DFT results

Compound, Case, Method, Remark, Result
V_N–H pair near the Si3N4/Al0.25Ga0.75N heterointerface on the polar faces, "1.4 Å into the Al0.25Ga0.75N from interface 1, the metal face, (0001), of Al0.25Ga0.75N against Si3N4", DFT-r2SCAN, one site in one model; the passivant doesn't stay bonded at the defect; its depth differs with its charge; not checked against measurements, "E_bind of H (isolated-atom reference, positive = stable against loss of the atom), same charge +2 with and without the atom 4.07 eV; E_bind of H (isolated-atom reference, positive = stable against loss of the atom), same charge +1 with and without the atom 1.97 eV; energy cost of removing the bound H as a free atom with the Fermi energy at the valence band edge E_v of Al0.25Ga0.75N 3.94 eV; E_b vs. free H atom (E_F = E_v + E_g/2 in Al0.25Ga0.75N, > 0 if bound) 2.66 eV"
H-decorated V_O near the interface between amorphous Al2O3 and the (-201) face of β-Ga2O3, 3.3 Å into the β-Ga2O3 from interface 1, DFT-HSE06, one site in one model; not checked against measurements, "E_bind of H (isolated-atom reference, positive = stable against loss of the atom), same charge +1 with and without the atom 3.55 eV; binding energy (positive if bound) relative to a free H atom (Fermi level at the CBM of β-Ga2O3) 2.22 eV"
H-decorated V_O near the interface between amorphous SiO2 and the (-201) face of β-Ga2O3, 1.0 Å into the β-Ga2O3 from interface 1, DFT-r2SCAN, one site in one model; the passivant doesn't stay bonded at the defect; its depth differs with its charge; not checked against measurements, "E_bind of H (isolated-atom reference, positive = stable against loss of the atom), same charge +1 with and without the atom 4.35 eV; binding energy (positive if bound) relative to a free H atom (Fermi level at the CBM of β-Ga2O3) 2.74 eV"
O vacancy with added H near the amorphous La2O3/amorphous SiO2 interface, 3.1 Å into the amorphous La2O3 from interface 1, DFT-HSE06, one site in one model; not checked against measurements, "E_bind of H (isolated-atom reference, positive = stable against loss of the atom), same charge +1 with and without the atom 3.42 eV; E_bind of H (isolated-atom reference, positive = stable against loss of the atom), same charge 0 with and without the atom 3.42 eV"
Si on Zn's site with added H near the interface of amorphous Al2O3 on ZnO(11-20), 2.4 Å into the ZnO from interface 1, HISS, one site in one model; not checked against measurements, "energy cost of removing the bound H as a free atom with the Fermi energy at the valence band edge E_v of ZnO 4.52 eV; E_b vs. free H atom (E_F = E_v + E_g/2 in ZnO, > 0 if bound) 2.80 eV; energy cost of removing the bound H as a free atom with E_F at the conduction band edge of ZnO 1.08 eV"
HfO2/SiO2 on a Si(110) substrate, "Si dangling bond (backed by three Si, a centre of the Pb family) with added H near the interface, 0.6 Å into the Si from interface 4, the lower (110) face of Si against SiO2", DFT-HSE06, one site in one model; a lower structure may be missing; this method missed its lab check, "E_bind of H (isolated-atom reference, positive = stable against loss of the atom), same charge 0 with and without the atom 3.43 eV; H binding energy with respect to the isolated atom, Fermi energy at the valence-band edge of Si (positive if binding is favourable) 3.43 eV; H detachment energy to a free atom (electron chemical potential at Si midgap, positive if bound) 3.43 eV; E_bind (isolated H atom reference, E_F = E_CBM(Si), > 0 if bound) 3.20 eV"
C on O's site with added H near the interface of amorphous Al2O3 on amorphous InGaZn4O7, 6.6 Å into the amorphous InGaZn4O7 from interface 1, DFT-r2SCAN, one site in one model; includes a wider rearrangement of the stack; an unsure charge correction; not checked against measurements, "E_bind of H (isolated-atom reference, positive = stable against loss of the atom), same charge +4 with and without the atom 1.73 eV"
defect complex of C_O and H near the interface of amorphous SiO2 on amorphous InGaZnO4, 2.5 Å into the amorphous InGaZnO4 from interface 2, HISS, one site in one model; includes a wider rearrangement of the stack; an unsure charge correction; its depth differs with its charge; not checked against measurements, "E_bind of H (isolated-atom reference, positive = stable against loss of the atom), same charge +3 with and without the atom 3.70 eV"